Relaxed structures from a DFT study of a Si dangling bond (backed by three Si) near the interface of HfSiO4 on Si(001)

They can include metastable forms and reference structures, such as a clean host or a free molecule. Learned potentials proposed many of the starting structures, and made any amorphous part.

A reaction's end (H5Hf19O88Si123, charge -1), relaxed in r2SCAN:
235
Lattice="10.8885 0 0 0 10.8885 0 -1.2979 0.0441 32.6726" pbc="T T T"
O 9.249 1.43 0.134
O 1.205 3.938 0.059
O 3.589 6.812 0.056
Si 0.254 5.227 0.449
Si 4.827 5.774 0.426
Si 5.631 10.248 0.439
Si 8.11 2.503 0.627
Si 7.434 8.652 0.618
Si 10.355 0.348 0.682
Si 2.281 2.886 0.743
Si 2.555 7.925 0.722
Si 9.328 4.188 1.724
Si 6.481 1.244 1.757
Si 6.449 6.877 1.787
Si 3.844 9.534 1.846
Si 3.845 4.154 1.896
Si 9.191 9.572 1.874
Si 1.042 1.415 2.04
Si 1.103 6.731 2.054
Si 5.189 2.689 3.145
Si 7.884 5.492 3.083
Si 10.556 8.177 3.218
Si 2.465 10.888 3.226
Si 7.854 0.028 3.271
Si 10.577 2.85 3.283
Si 5.122 8.155 3.276
Si 2.502 5.432 3.379
Si 6.556 4.093 4.494
Si 3.801 1.391 4.573
Si 9.219 1.43 4.595
Si 9.184 6.824 4.562
Si 1.075 9.531 4.567
Si 6.495 9.54 4.616
Si 1.073 4.108 4.681
Si 3.815 6.835 4.692
Si 10.605 0.039 5.915
Si 7.87 2.772 5.947
Si 5.208 5.436 5.938
Si 5.138 0.03 5.957
Si 2.435 2.715 5.98
Si 10.566 5.495 5.958
Si 2.414 8.203 5.984
Si 7.855 8.175 5.963
Si 1.062 1.365 7.337
Si 6.507 1.402 7.298
Si 3.81 4.103 7.297
Si 9.227 4.117 7.329
Si 1.04 6.845 7.32
Si 6.517 6.807 7.345
Si 3.777 9.568 7.341
Si 9.239 9.561 7.28
Si 7.87 0.027 8.64
Si 2.427 5.473 8.639
Si 2.419 0.025 8.718
Si -0.3 2.747 8.687
Si 5.157 2.756 8.666
Si 7.873 5.457 8.713
Si -0.309 8.21 8.668
Si 5.138 8.186 8.69
Si 3.805 1.417 10.032
Si 9.196 1.383 10.032
Si 1.088 4.124 10.026
Si 3.75 6.827 10.043
Si 9.23 6.85 10.036
Si 6.522 9.561 10.03
Si 6.487 4.101 10.069
Si 1.041 9.542 10.059
Si -0.336 0.018 11.385
Si 5.169 0.06 11.38
Si 7.826 2.713 11.426
Si 2.467 2.787 11.394
Si -0.282 5.493 11.372
Si 5.113 5.479 11.412
Si 2.395 8.176 11.43
Si 7.87 8.195 11.405
Si 1.066 1.405 12.652
Si 9.239 4.108 12.674
Si 3.806 9.581 12.704
Si 3.803 4.129 12.84
Si 1.036 6.816 12.823
Si 6.476 6.844 12.755
Si 9.201 9.562 12.79
Si 6.485 1.351 12.859
Si 2.409 0.055 14.001
Si -0.333 2.696 13.985
Si 7.841 5.416 14.029
Si 5.147 8.277 14.115
Si 5.146 2.756 14.245
Si 2.409 5.474 14.207
Si -0.343 8.205 14.164
Si 7.892 10.902 14.22
Si 9.079 1.621 15.419
Si 0.963 4.042 15.42
Si 9.048 6.859 15.418
Si 1.061 9.656 15.426
Si 3.631 1.405 15.497
Si 3.771 6.948 15.496
Si 6.569 4.138 15.561
Si 6.51 9.531 15.65
Si -0.276 0.315 16.572
Si -0.545 5.362 16.602
Si 5.523 5.951 16.646
Si 2.678 8.6 16.793
Si 4.886 10.82 16.798
Si 1.958 2.465 16.871
Si 7.267 7.573 16.87
O 0.835 1.316 17.375
O 9.319 4.402 17.43
Si 7.905 3.551 17.453
O 3.83 9.675 17.515
O 0.344 6.279 17.62
H 9.914 10.391 17.608
H 5.115 5.585 18.024
O 5.364 0.832 18.097
O 8.247 2.125 18.159
O 2.083 8.247 18.289
O 2.384 2.973 18.355
H 7.073 4.278 18.456
O 7.616 7.542 18.488
Hf 0.599 7.168 19.302
O 3.17 0.632 19.628
Si 4.802 0.992 19.598
O 9.924 8.556 19.774
Hf 3.202 9.401 19.842
O -0.261 0.434 19.852
Hf 1.536 2.079 19.948
Hf 8.892 1.706 19.969
O 9.839 5.874 20.015
O 4.174 7.73 20.083
O 5.116 2.432 20.235
O -0.083 3.253 20.155
O 7.567 0.357 20.3
O 4.366 5.039 20.252
O 1.974 6.226 20.281
Hf 8.254 7.273 20.329
O 1.291 9.179 20.374
O 8.37 3.608 20.536
Si -0.204 9.823 20.517
O 5.236 10.53 20.455
Si 9.757 4.38 20.744
Si 3.534 6.361 20.715
Si 4.259 3.607 20.997
O 2.722 3.15 21.075
O 7.609 8.959 21.258
Si 6.651 10.349 21.421
O 7.067 6.206 21.649
O 1.402 0.94 21.901
O 9.37 1.647 22.138
O 3.196 9.753 22.051
O -0.613 9.89 22.079
O -0.86 4.737 22.312
O 3.617 6.572 22.299
O 9.308 7.351 22.351
O 4.916 3.871 22.495
O 6.938 0.552 22.642
O 5.758 9.234 22.601
Si 2.686 0.282 22.712
O 3.854 1.341 22.925
Si 8.037 1.65 23.128
Si 9.683 6.033 23.229
Hf 7.359 7.986 23.176
Hf -0.161 0.384 23.314
Hf 6.572 5.029 23.305
Hf 4.14 8.19 23.302
O 7.341 3.085 23.381
O 5.748 6.945 23.878
O 8.267 5.872 24.05
O 2.093 7.987 24.026
O 1.878 10.884 24.108
Hf 4.604 2.668 24.187
O 0.045 6.195 24.218
O 8.91 0.97 24.365
O 7.865 9.106 24.66
Si 1.362 6.813 24.892
O 5.705 1.29 25.012
O -0.21 10.007 24.966
O 5.641 4.376 25.168
O 2.459 5.651 25.207
O 3.997 9.192 25.163
O 3.039 3.101 25.323
Hf 1.768 9.426 25.723
Hf 8.879 10.294 25.789
Si 2.55 4.374 26.198
O 1.003 7.67 26.22
Si 5.933 1.085 26.574
Si 4.553 9.257 26.687
O 7.465 0.656 26.92
O 1.09 4.26 26.926
O -1.036 1.164 26.95
O 5.683 8.161 27.069
O 5.074 10.724 27.078
Hf 5.73 4.412 27.198
O 1.232 10.618 27.228
O 5.654 2.482 27.302
O 3.607 4.598 27.441
O 8.998 9.153 27.408
O 3.188 9.088 27.527
O 7.646 4.711 27.729
Si 0.227 0.763 27.818
O 1.146 2.006 28.397
O 5.205 6.136 28.64
Si 5.82 7.641 28.625
Hf 8.426 1.085 28.672
Hf 0.618 4.088 28.772
O 9.587 3.2 28.88
Si 8.492 8.879 28.907
Si 8.665 4.593 28.98
O 7.403 7.665 29.009
O 3.553 0.837 29.062
O -0.904 5.604 29.052
O -0.572 0.289 29.183
O 5.267 3.797 29.542
O 7.858 10.256 29.466
Si 2.325 1.688 29.578
O 1.638 5.71 29.631
O 4.926 8.556 29.593
Hf 3.7 5.037 29.691
Hf 3.365 9.766 29.657
O 7.195 2.065 29.781
O -1.067 8.5 29.824
O 2.425 3.302 29.889
O 1.632 8.766 29.927
O 7.741 4.544 30.323
Si 6.566 3.391 30.423
Hf 0.198 7.011 30.398
O 1.588 0.668 30.611
Hf 0.21 10.096 30.745
O 3.985 5.387 31.582
O 3.858 10.255 31.557
O -0.938 6.097 31.714
H 6.558 8.292 31.921
O 6.123 3.188 31.955
O -1.038 10.794 32.037
O 0.408 8.425 32.057
H 1.687 2.228 32.324

A reaction's end (H5Hf19O88Si123, charge -1), relaxed in r2SCAN:
235
Lattice="10.8885 0 0 0 10.8885 0 -1.2979 0.0441 32.6726" pbc="T T T"
O 9.255 1.44 0.139
O 1.213 3.949 0.063
O 3.598 6.825 0.062
Si 4.833 5.783 0.428
Si 5.631 10.257 0.434
Si 0.257 5.236 0.452
Si 8.113 2.511 0.63
Si 7.439 8.665 0.62
Si 10.359 0.357 0.685
Si 2.289 2.898 0.747
Si 2.557 7.935 0.719
Si 9.333 4.197 1.727
Si 6.485 1.252 1.759
Si 6.456 6.887 1.787
Si 3.847 9.545 1.844
Si 3.851 4.167 1.902
Si 9.195 9.584 1.88
Si 1.048 1.426 2.041
Si 1.109 6.741 2.055
Si 5.198 2.701 3.149
Si 7.894 5.505 3.085
Si 2.473 0.012 3.227
Si 10.564 8.188 3.221
Si 7.86 0.042 3.276
Si 10.585 2.861 3.285
Si 5.129 8.168 3.274
Si 2.51 5.445 3.383
Si 6.568 4.105 4.497
Si 3.81 1.403 4.575
Si 9.227 1.444 4.6
Si 9.194 6.835 4.564
Si 1.085 9.543 4.569
Si 6.502 9.551 4.617
Si 1.083 4.119 4.683
Si 3.825 6.849 4.694
Si 10.616 0.053 5.917
Si 5.221 5.451 5.938
Si 5.148 0.043 5.961
Si 2.447 2.73 5.982
Si 7.88 2.788 5.956
Si 10.578 5.507 5.961
Si 2.426 8.216 5.989
Si 7.865 8.188 5.963
Si 1.075 1.378 7.339
Si 6.517 1.414 7.304
Si 3.825 4.12 7.296
Si 9.24 4.135 7.338
Si 6.531 6.822 7.347
Si 1.053 6.857 7.324
Si 3.789 9.581 7.346
Si 9.25 9.574 7.28
Si 7.881 0.036 8.644
Si 2.445 5.487 8.641
Si 2.431 0.039 8.721
Si -0.285 2.761 8.69
Si 5.171 2.775 8.668
Si 7.89 5.481 8.724
Si -0.297 8.225 8.669
Si 5.153 8.199 8.695
Si 3.822 1.43 10.032
Si 9.209 1.394 10.031
Si 1.106 4.137 10.025
Si 3.769 6.838 10.047
Si 6.538 9.572 10.041
Si 6.507 4.117 10.071
Si 9.25 6.874 10.053
Si 1.058 9.548 10.06
Si -0.327 0.024 11.381
Si 5.181 0.073 11.384
Si 7.848 2.728 11.425
Si 2.491 2.805 11.392
Si -0.251 5.512 11.375
Si 5.136 5.492 11.415
Si 2.415 8.191 11.432
Si 7.876 8.206 11.432
Si 1.093 1.401 12.632
Si 9.242 4.149 12.668
Si 3.824 9.591 12.708
Si 3.825 4.143 12.841
Si 1.067 6.83 12.834
Si 6.483 6.849 12.783
Si 9.222 9.577 12.809
Si 6.482 1.39 12.858
Si -0.243 2.778 13.929
Si 2.428 0.06 14.001
Si 7.831 5.41 14.064
Si 5.138 8.265 14.135
Si 2.477 5.512 14.218
Si -0.339 8.185 14.176
Si 7.831 10.883 14.215
Si 5.161 2.789 14.267
Si 9.292 1.48 15.301
Si 1.046 4.063 15.413
Si 9.046 6.852 15.442
Si 1.14 9.583 15.407
Si 3.657 1.4 15.501
Si 6.543 4.176 15.63
Si 3.913 6.861 15.566
Si 6.498 9.496 15.668
Si -0.144 0.222 16.606
Si -0.524 5.325 16.563
Si 8.31 3.009 16.792
Si 2.738 8.509 16.799
Si 4.883 10.795 16.808
Si 2.003 2.465 16.879
Si 5.51 5.846 16.945
Si 7.222 7.523 16.878
O 9.348 4.223 17.242
O 0.885 1.298 17.391
O 3.834 9.645 17.527
H 9.964 10.361 17.62
O 0.308 6.185 17.666
O 5.351 0.818 18.101
O 8.197 2.083 18.114
O 2.08 8.194 18.279
O 2.384 2.986 18.367
O 7.656 7.703 18.463
H 6.912 5.546 19.064
Hf 0.585 7.149 19.305
H 7.32 5.096 19.519
O 3.15 0.631 19.62
Si 4.783 0.987 19.598
O -0.322 0.42 19.84
O 9.912 8.52 19.791
Hf 3.19 9.393 19.841
Hf 8.844 1.701 19.942
Hf 1.523 2.076 19.95
O 9.805 5.853 20.006
O -0.114 3.234 20.139
O 4.154 7.725 20.105
O 5.095 2.428 20.239
O 7.522 0.361 20.289
O 4.339 5.032 20.255
O 1.946 6.23 20.321
Hf 8.206 7.244 20.294
O 1.271 9.201 20.335
O 8.338 3.602 20.513
Si -0.236 9.81 20.508
O 5.204 10.519 20.454
Si 9.735 4.363 20.736
Si 3.517 6.353 20.729
Si 4.237 3.604 21.002
O 2.699 3.145 21.081
O 7.585 8.947 21.242
Si 6.624 10.333 21.414
O 7.021 6.226 21.702
O 1.379 0.934 21.885
O 3.169 9.745 22.045
O 9.334 1.636 22.113
O -0.626 9.877 22.075
O -0.887 4.712 22.305
O 3.616 6.554 22.316
O 9.28 7.328 22.34
O 4.894 3.866 22.5
O 6.915 0.534 22.637
O 5.736 9.223 22.594
Si 2.662 0.274 22.701
O 3.83 1.333 22.921
Si 8.008 1.641 23.116
Si 9.662 6.015 23.221
Hf 7.341 7.977 23.161
Hf -0.186 0.381 23.302
Hf 6.545 5.034 23.331
Hf 4.127 8.181 23.309
O 7.303 3.071 23.376
O 5.731 6.954 23.914
O 2.076 7.984 24.021
O 8.259 5.842 24.061
O 1.851 10.883 24.096
Hf 4.588 2.656 24.183
O 0.038 6.179 24.195
O 8.891 0.968 24.351
O 7.858 9.096 24.652
Si 1.343 6.808 24.883
O 5.678 1.273 25.018
O -0.23 10.008 24.958
O 5.619 4.367 25.18
O 2.445 5.653 25.211
O 3.972 9.198 25.166
O 3.025 3.1 25.32
Hf 1.743 9.425 25.711
Hf 8.857 10.291 25.779
Si 2.538 4.373 26.197
O 0.974 7.668 26.207
Si 5.914 1.075 26.579
Si 4.53 9.251 26.689
O 7.45 0.652 26.916
O -1.051 1.169 26.945
O 1.078 4.259 26.925
O 5.661 8.152 27.066
O 5.061 10.713 27.093
Hf 5.716 4.403 27.205
O 1.222 10.627 27.212
O 5.64 2.473 27.309
O 3.593 4.593 27.444
O 8.988 9.157 27.404
O 3.169 9.08 27.533
O 7.634 4.707 27.73
Si 0.216 0.767 27.809
O 1.135 2.007 28.396
O 5.195 6.131 28.644
Si 5.808 7.638 28.622
Hf 8.415 1.084 28.666
Hf 0.608 4.088 28.771
O 9.579 3.202 28.88
Si 8.48 8.88 28.901
Si 8.655 4.593 28.978
O 7.392 7.666 29
O 3.538 0.836 29.062
O -0.914 5.606 29.052
O -0.581 0.287 29.175
O 5.257 3.793 29.547
O 7.848 10.257 29.464
Si 2.312 1.688 29.579
O 1.629 5.711 29.633
O 4.917 8.552 29.594
Hf 3.689 5.035 29.693
Hf 3.357 9.764 29.653
O 7.189 2.066 29.782
O -1.079 8.5 29.82
O 2.413 3.302 29.891
O 1.621 8.77 29.924
O 7.733 4.546 30.323
Si 6.56 3.391 30.424
Hf 0.188 7.013 30.392
O 1.574 0.673 30.616
Hf 0.199 10.099 30.739
O 3.981 5.389 31.583
O 3.855 10.26 31.555
O -0.944 6.103 31.716
H 6.568 8.306 31.924
O 6.123 3.192 31.959
O -1.04 10.796 32.041
O 0.406 8.427 32.055
H 1.699 2.24 32.33

A reaction's end (H5Hf19O88Si123, charge -1), relaxed in r2SCAN:
235
Lattice="10.8885 0 0 0 10.8885 0 -1.2979 0.0441 32.6726" pbc="T T T"
O 9.261 1.411 0.131
O 1.219 3.924 0.055
O 3.608 6.8 0.079
Si 0.263 5.208 0.449
Si 4.841 5.757 0.432
Si 5.634 10.223 0.406
Si 8.119 2.481 0.629
Si 7.443 8.628 0.605
Si 10.366 0.33 0.684
Si 2.291 2.866 0.739
Si 2.561 7.912 0.713
Si 6.492 1.211 1.749
Si 9.344 4.16 1.73
Si 6.469 6.854 1.788
Si 3.859 9.514 1.837
Si 3.861 4.127 1.893
Si 9.201 9.547 1.869
Si 1.056 1.395 2.041
Si 1.118 6.71 2.051
Si 5.207 2.659 3.141
Si 7.904 5.467 3.086
Si 10.57 8.151 3.217
Si 2.484 10.864 3.224
Si 10.595 2.824 3.289
Si 5.139 8.133 3.271
Si 7.867 10.889 3.269
Si 2.52 5.406 3.374
Si 6.58 4.058 4.493
Si 3.825 1.361 4.574
Si 9.239 1.396 4.596
Si 9.209 6.793 4.566
Si 1.099 9.499 4.566
Si 6.516 9.508 4.618
Si 1.098 4.079 4.683
Si 3.84 6.801 4.687
Si 5.233 5.4 5.938
Si 10.629 10.893 5.916
Si 2.461 2.684 5.981
Si 7.894 2.739 5.953
Si 10.594 5.463 5.963
Si 7.879 8.142 5.965
Si 2.441 8.164 5.984
Si 5.162 10.886 5.962
Si 1.092 1.326 7.337
Si 6.538 1.363 7.307
Si 3.841 4.064 7.301
Si 9.258 4.083 7.335
Si 1.073 6.806 7.328
Si 6.546 6.768 7.345
Si 3.807 9.525 7.343
Si 9.268 9.523 7.285
Si 2.464 5.432 8.648
Si -0.267 2.706 8.69
Si 5.188 2.714 8.674
Si 7.908 5.425 8.719
Si 5.176 8.146 8.695
Si -0.276 8.173 8.675
Si 2.443 10.862 8.716
Si 7.902 10.873 8.651
Si 3.847 1.343 10.026
Si 9.238 1.335 10.04
Si 1.131 4.068 10.03
Si 3.791 6.79 10.049
Si 9.269 6.814 10.049
Si 6.571 9.508 10.048
Si 6.529 4.06 10.07
Si 1.072 9.496 10.075
Si 2.51 2.704 11.38
Si 7.865 2.665 11.426
Si 5.166 5.447 11.41
Si -0.232 5.453 11.368
Si 2.436 8.136 11.442
Si 7.924 8.156 11.446
Si -0.309 10.859 11.411
Si 5.201 10.874 11.395
Si 1.131 1.319 12.671
Si 9.27 4.082 12.661
Si 3.835 9.527 12.746
Si 3.855 4.056 12.782
Si 1.069 6.782 12.826
Si 6.519 6.808 12.784
Si 6.511 1.304 12.851
Si 9.263 9.513 12.86
Si -0.223 2.711 13.937
Si 7.902 5.385 14.046
Si 2.47 5.389 14.123
Si 2.435 10.849 14.081
Si 5.187 2.719 14.218
Si -0.231 8.18 14.245
Si 5.159 8.197 14.164
Si 7.839 10.812 14.257
Si 9.373 1.362 15.314
Si 1.057 4.021 15.407
Si 3.678 1.396 15.486
Si 6.671 4.017 15.545
Si 3.855 6.718 15.468
Si 9.118 6.822 15.451
Si 1.346 9.399 15.591
Si 6.453 9.473 15.75
Si -0.027 0.106 16.602
Si -0.466 5.304 16.601
Si 5.65 5.791 16.662
Si 8.419 2.927 16.769
Si 2.019 2.445 16.881
Si 7.3 7.509 16.88
Si 4.847 10.876 16.9
Si 3.2 8.29 17.086
O 9.413 4.168 17.242
O 0.929 1.26 17.37
H 10.031 10.318 17.634
O 0.346 6.177 17.712
H 4.58 7.838 17.678
O 3.705 9.892 17.672
H 5.241 5.418 18.042
O 5.33 0.96 18.142
O 8.194 2.05 18.097
O 2.355 3.013 18.364
O 7.603 7.534 18.499
O 2.317 8.029 18.468
Hf 0.6 7.223 19.317
Si 4.746 1.089 19.639
O 3.121 0.733 19.723
O -0.361 0.534 19.835
O 9.909 8.606 19.765
Hf 3.208 9.479 19.921
Hf 8.797 1.788 19.958
Hf 1.481 2.155 19.978
O 9.784 5.942 20.002
O -0.155 3.321 20.148
O 1.254 9.353 20.226
O 7.473 0.449 20.313
O 5.059 2.541 20.253
O 4.212 5.159 20.339
O 8.284 3.701 20.446
Hf 8.234 7.341 20.354
O 1.774 6.292 20.54
Si -0.256 9.918 20.473
O 5.174 10.594 20.466
Si 9.678 4.451 20.717
O 3.991 7.835 20.73
Si 4.189 3.69 21.033
Si 3.322 6.347 21.017
O 2.651 3.237 21.105
O 7.577 9.044 21.257
Si 6.589 10.413 21.446
O 7.037 6.266 21.642
O 1.325 1.06 21.924
O -0.616 9.956 22.046
O 9.296 1.715 22.122
O 3.094 9.886 22.086
O 9.906 4.787 22.296
O 9.263 7.424 22.361
O 4.892 3.926 22.509
O 3.429 6.351 22.611
O 5.711 9.309 22.597
Si 2.614 0.412 22.742
O 6.88 0.623 22.659
O 3.795 1.455 22.935
Si 7.98 1.722 23.133
Si 9.621 6.091 23.224
Hf 7.297 8.07 23.178
Hf 4.035 8.194 23.181
Hf -0.225 0.455 23.305
Hf 6.527 5.109 23.304
O 7.299 3.161 23.386
O 5.686 7.011 23.82
O 2.003 8.061 23.985
O 1.809 0.122 24.137
O 8.212 5.955 24.062
Hf 4.578 2.748 24.208
O 0.008 6.21 24.188
O 8.862 1.04 24.364
O 7.794 9.175 24.676
Si 1.304 6.871 24.867
O -0.267 10.06 24.938
O 5.68 1.35 25.001
O 3.955 9.188 25.084
O 5.613 4.446 25.185
O 3.004 3.179 25.329
O 2.4 5.736 25.261
Hf 1.728 9.478 25.688
Hf 8.838 10.354 25.783
Si 2.505 4.439 26.214
O 0.922 7.742 26.18
Si 5.89 1.113 26.561
Si 4.521 9.251 26.604
O 7.426 0.716 26.928
O 1.049 4.289 26.945
O -1.068 1.198 26.959
O 5.634 8.142 27.016
O 5.063 10.711 27.011
Hf 5.695 4.432 27.206
O 1.189 10.629 27.229
O 5.569 2.501 27.297
O 8.974 9.217 27.407
O 3.566 4.639 27.461
O 3.161 9.114 27.465
O 7.617 4.701 27.737
Si 0.195 0.781 27.82
O 1.125 2.02 28.393
O 5.194 6.145 28.642
Si 5.793 7.656 28.579
Hf 8.397 1.102 28.679
Hf 0.591 4.092 28.786
O 9.562 3.206 28.903
Si 8.465 8.908 28.897
O 3.544 0.852 29.026
Si 8.636 4.597 28.988
O 7.376 7.693 28.961
O -0.936 5.612 29.055
O -0.597 0.31 29.191
O 4.901 8.577 29.542
O 7.829 10.274 29.481
Si 2.318 1.697 29.557
O 5.238 3.807 29.559
O 1.609 5.714 29.648
Hf 3.341 9.779 29.609
Hf 3.677 5.049 29.691
O 7.162 2.081 29.783
O -1.097 8.51 29.815
O 2.41 3.307 29.889
O 1.612 8.769 29.892
O 7.713 4.559 30.333
Si 6.541 3.404 30.434
Hf 0.163 7.011 30.385
O 1.593 0.657 30.583
Hf 0.206 10.094 30.723
O 3.852 10.241 31.527
O 3.986 5.383 31.584
O -0.948 6.086 31.719
H 6.576 8.256 31.913
O 6.121 3.184 31.972
O 0.422 8.408 32.041
O -1.018 10.774 32.047
H 1.692 2.202 32.319

A reaction's end (H5Hf19O88Si123, charge -1), relaxed in r2SCAN:
235
Lattice="10.8885 0 0 0 10.8885 0 -1.2979 0.0441 32.6726" pbc="T T T"
O 9.255 1.434 0.135
O 1.215 3.942 0.059
O 3.598 6.82 0.062
Si 4.832 5.777 0.426
Si 5.633 10.25 0.433
Si 0.259 5.228 0.45
Si 8.114 2.506 0.629
Si 7.44 8.656 0.616
Si 10.358 0.352 0.685
Si 2.289 2.889 0.744
Si 2.556 7.929 0.717
Si 9.336 4.187 1.728
Si 6.487 1.243 1.757
Si 6.458 6.878 1.785
Si 3.849 9.536 1.843
Si 3.853 4.157 1.898
Si 9.196 9.575 1.877
Si 1.05 1.418 2.039
Si 1.111 6.732 2.054
Si 5.199 2.691 3.146
Si 7.896 5.495 3.083
Si 10.566 8.178 3.218
Si 2.475 10.891 3.225
Si 7.862 0.032 3.275
Si 10.588 2.852 3.286
Si 5.131 8.158 3.273
Si 2.513 5.435 3.38
Si 6.572 4.093 4.494
Si 3.814 1.391 4.573
Si 9.231 1.431 4.598
Si 9.198 6.823 4.562
Si 1.088 9.531 4.567
Si 6.506 9.539 4.617
Si 1.088 4.108 4.683
Si 3.83 6.836 4.692
Si 10.62 0.039 5.915
Si 5.226 5.437 5.936
Si 5.151 0.03 5.959
Si 2.452 2.716 5.981
Si 7.884 2.775 5.953
Si 10.582 5.495 5.96
Si 2.43 8.203 5.986
Si 7.87 8.175 5.962
Si 1.081 1.363 7.337
Si 6.523 1.4 7.302
Si 3.832 4.104 7.295
Si 9.245 4.12 7.336
Si 1.059 6.843 7.322
Si 6.538 6.806 7.346
Si 3.794 9.566 7.345
Si 9.257 9.559 7.279
Si 7.887 0.021 8.641
Si 2.451 5.471 8.637
Si 2.437 0.023 8.721
Si -0.28 2.744 8.687
Si 5.178 2.759 8.669
Si 7.897 5.464 8.723
Si -0.288 8.21 8.669
Si 5.159 8.182 8.692
Si 3.83 1.412 10.032
Si 9.217 1.375 10.028
Si 1.115 4.118 10.02
Si 3.776 6.82 10.044
Si 6.546 9.554 10.037
Si 6.515 4.1 10.073
Si 9.261 6.856 10.051
Si 1.067 9.532 10.064
Si 5.188 0.05 11.382
Si 7.857 2.707 11.424
Si 2.499 2.788 11.39
Si -0.238 5.492 11.369
Si 5.141 5.476 11.414
Si 2.427 8.172 11.433
Si 7.886 8.189 11.426
Si -0.319 10.899 11.383
Si 1.102 1.388 12.635
Si 9.255 4.128 12.661
Si 3.839 9.566 12.714
Si 3.831 4.127 12.841
Si 1.081 6.805 12.832
Si 6.492 6.837 12.775
Si 9.229 9.559 12.808
Si 6.489 1.365 12.855
Si -0.228 2.769 13.935
Si 2.437 0.038 13.998
Si 7.838 5.39 14.044
Si 5.16 8.246 14.148
Si 2.494 5.498 14.228
Si -0.326 8.162 14.165
Si 7.836 10.859 14.218
Si 5.168 2.766 14.259
Si 9.304 1.455 15.29
Si 1.061 4.051 15.428
Si 9.054 6.829 15.42
Si 1.155 9.55 15.4
Si 3.667 1.376 15.497
Si 6.562 4.149 15.609
Si 3.95 6.837 15.577
Si 6.52 9.471 15.695
Si -0.142 0.184 16.589
Si -0.529 5.315 16.563
Si 8.319 2.986 16.774
Si 2.756 8.486 16.804
Si 4.894 10.781 16.817
Si 2.006 2.426 16.877
Si 7.248 7.47 16.882
Si 5.557 5.807 16.954
O 9.351 4.202 17.235
O 0.883 1.262 17.363
O 3.84 9.636 17.538
H 9.972 10.329 17.614
H 2.403 5.437 17.749
O 0.241 6.221 17.674
H 3.137 5.385 17.871
O 5.335 0.821 18.108
O 8.189 2.062 18.095
O 2.08 8.195 18.284
O 2.372 2.929 18.375
O 7.664 7.574 18.485
Hf 0.561 7.188 19.306
O 3.131 0.638 19.636
Si 4.761 1.001 19.602
O -0.331 0.469 19.842
O 9.899 8.575 19.786
Hf 3.18 9.408 19.837
Hf 8.816 1.744 19.938
Hf 1.489 2.085 19.97
O 9.791 5.895 20.016
O -0.139 3.267 20.139
O 4.127 7.737 20.146
O 5.066 2.447 20.233
O 7.5 0.399 20.301
O 4.286 5.05 20.257
Hf 8.225 7.302 20.335
O 1.258 9.245 20.319
O 1.895 6.275 20.366
O 8.302 3.648 20.465
Si -0.242 9.859 20.506
O 5.19 10.538 20.465
Si 9.697 4.398 20.722
Si 3.473 6.367 20.758
Si 4.208 3.619 20.999
O 2.671 3.158 21.095
O 7.583 8.994 21.266
Si 6.607 10.368 21.428
O 7.026 6.233 21.655
O 1.366 0.949 21.896
O 9.32 1.668 22.114
O 3.151 9.757 22.052
O -0.635 9.91 22.072
O 9.95 4.734 22.299
O 3.591 6.546 22.345
O 9.275 7.367 22.361
O 4.88 3.88 22.491
O 5.722 9.246 22.603
Si 2.651 0.288 22.71
O 6.899 0.566 22.651
O 3.82 1.345 22.925
Si 7.999 1.67 23.119
Si 9.641 6.036 23.224
Hf 7.327 8.006 23.181
Hf -0.198 0.406 23.308
Hf 6.529 5.055 23.3
Hf 4.104 8.197 23.299
O 7.297 3.103 23.371
O 5.72 6.966 23.891
O 2.053 7.997 24.018
O 8.229 5.883 24.054
O 1.839 10.9 24.105
Hf 4.58 2.676 24.18
O 0.021 6.179 24.196
O 8.881 0.996 24.355
O 7.826 9.129 24.667
Si 1.325 6.818 24.881
O 5.677 1.298 25.015
O -0.247 10.024 24.956
O 5.612 4.387 25.169
O 2.43 5.668 25.213
O 3.959 9.198 25.159
O 3.017 3.115 25.317
Hf 1.729 9.433 25.711
Hf 8.847 10.318 25.785
Si 2.528 4.386 26.196
O 0.953 7.678 26.204
Si 5.903 1.093 26.577
Si 4.521 9.26 26.681
O 7.438 0.674 26.924
O 1.069 4.266 26.927
O -1.06 1.179 26.951
O 5.652 8.161 27.059
O 5.052 10.724 27.076
Hf 5.708 4.418 27.193
O 1.205 10.627 27.218
O 5.62 2.489 27.306
O 3.585 4.607 27.441
O 8.979 9.177 27.405
O 3.16 9.091 27.527
O 7.628 4.711 27.725
Si 0.206 0.772 27.815
O 1.129 2.011 28.395
O 5.191 6.138 28.638
Si 5.801 7.646 28.615
Hf 8.406 1.092 28.674
Hf 0.601 4.092 28.772
O 9.57 3.207 28.883
Si 8.474 8.89 28.902
Si 8.647 4.599 28.976
O -0.922 5.611 29.049
O 7.386 7.675 28.992
O 3.537 0.842 29.056
O -0.59 0.297 29.182
O 7.84 10.263 29.471
Si 2.31 1.693 29.574
O 5.248 3.801 29.551
O 1.621 5.715 29.632
O 4.91 8.56 29.587
Hf 3.684 5.041 29.689
Hf 3.351 9.771 29.652
O 7.178 2.074 29.785
O -1.085 8.505 29.818
O 2.408 3.306 29.888
O 1.618 8.771 29.921
O 7.724 4.555 30.32
Si 6.552 3.4 30.427
Hf 0.181 7.014 30.391
O 1.576 0.67 30.608
Hf 0.197 10.099 30.737
O 3.979 5.391 31.58
O 3.854 10.261 31.553
O -0.945 6.097 31.714
H 6.569 8.296 31.92
O 6.122 3.197 31.963
O -1.038 10.792 32.042
O 0.405 8.424 32.053
H 1.697 2.23 32.326
